| crystal | symmetry | system | theory | result |
|---|---|---|---|---|
| SnCoMn2 | F-43m, No. 216 | (110) surface, t_film = 8.4 Å | optPBE-vdW | workfunction 4.52 eV |
| Mo3VNb | Cmcm, No. 63 | - | optB88-vdW | DOS within ~0.2 eV of EF 0.560 states/eV per atom |